DFT results

Ru3Pd3Al5Ga (No. 35) by r2SCAN -> mean nearest-neighbour (NN) distance of aluminum for a coordination number of 14 2.784 Å
Re3Fe3AlGa (No. 69) by r2SCAN -> mean nearest-neighbour (NN) distance of aluminum for a coordination number of 14 2.772 Å